Formula; Symmetry; System; Method; Remark; Result
ZrHf4C4; I4/m; N-on-C substitution, 1/16 substitution; r²SCAN; doubtful: two programs disagree under PBEsol; ΔE_sub -1.83 eV
InRb3I4; Cmmm; Cs-on-Rb substitution (site 1 of 2), 1/12 substitution; LDA; -; "computed maximum gap around the Fermi energy 2.691 eV; computed energy gap between occupied and unoccupied states 2.691 eV"
Ti2VSi2Ge; Cmmm; (010) surface, 8.6 Å film; r2SCAN+rVV10; -; E_vac − EF 3.89 eV
Sc5HfN6; C2/m; (010) surface, 9.5 Å film; HSE; -; computed band gap 0.00 eV
Al6Ni3PtCo2; P2/m; (100) surface plane, 18.3 Å thick; AM05; doubtful; E_vac − EF 4.64 eV
PdKH; Cmcm; -; GGA-PBEsol; without LO-TO splitting; highest-frequency Γ mode without LO–TO splitting 1481 1/cm
HfZn2O4; Pbam; -; SevenNet-0 (machine-learned potential); -; lowest optical-branch frequency at the BZ center (negative for an imaginary mode) 49.32 1/cm
Rh5NiMg5P; C2/m; dopants close together; PET-OMat-S (machine-learned potential); -; pair binding energy (negative = bound) 0.105 eV
NaCl-type scandium monosulfide; -; K-on-Sc substitution, 1/16 substitution; GGA-PBEsol; doubtful; ΔE_sub 1.86 eV
CoTi2; I4/mcm; neutral antisite Ti on the Co sublattice, 24-atom host supercell, Co-rich regime; HSE; doubtful: it includes the strain energy of another functional's geometry; defect formation enthalpy ΔHf 1.80 eV
RhK4O5; I4; -; PBEsol+DMFT; -; "largest lasting magnetic moment of any d shell in the paramagnetic regime 1.744 μ_B; largest instantaneous d-electron local moment 2.200 μ_B"
SnNiSc; F-43m; (110) surface plane, 10.8 Å thick; GGA-PBEsol; -; DOS within ~0.2 eV of EF 0.733 states/eV per atom
InPd3; Pmmn; (100) surface plane, 6.9 Å thick; r²SCAN; -; "average nearest-neighbor distance 2.776 Å; separation of the film's two opposite outermost atomic planes 4.584 Å; shortest interatomic contact 2.761 Å"
PdPtLa2AsP; Cm; -; GGA-PBEsol; -; "DOS within ~0.4 eV of EF 0.393 states/eV per atom; alloy formation enthalpy from the P-6m2 parent compounds La2PtPdP2 and La2PtPdAs2 -0.074 meV per atom"
strontium metasilicate; Pna21; (010) surface plane, 22.5 Å thick; optB86b-vdW; -; ionization potential 5.62 eV
LiKO; Cmce; (001) surface plane, 6.4 Å thick; HSE; -; "average nearest-neighbor distance 2.000 Å; separation of the film's two opposite outermost atomic planes 4.907 Å; shortest interatomic contact 1.701 Å"
Pd2HfMg; Cmmm; -; r2SCAN-L; -; computed band gap 0.00 eV
BiCa2F; P4/nmm; -; HSE; -; enthalpy of formation -2.08 eV per atom
Pb5SSe4; I4/m; (001) surface plane, 12.1 Å thick; N12; -; computed smallest direct gap 1.215 eV
AlGa2Mn3; Cmmm; (100) surface plane, 7.6 Å thick; LDA; -; maximum local spin moment 3.443 μ_B
Ga4PtRu2; I4/mmm; Ir-on-Pt substitution, 1/4 substitution; HSE; doubtful: it includes the strain energy of another functional's geometry; ΔE_sub -0.12 eV
hcp cobalt; -; substitutional Ta dopant, 1/36 substitution; GGA-PBEsol; -; "DOS within ~0.4 eV of EF 0.999 states/eV per atom; spin polarization near EF -44.36 %; net spin magnetization integrated over the cell 52.29 μ_B; maximum local spin moment 1.676 μ_B"
Sn2Te5; C2/m; (100) surface plane, 5.8 Å thick; HISS; -; conduction band minimum below the vacuum level 3.44 eV
Al2Si2P3Br3; P31m; -; LDA; doubtful; electron band mass 1.34 m_e